Simulation summary

r2SCAN+U run on Ce2AtBr5 [Pm] finished: magnetic polarization J = 0.083 T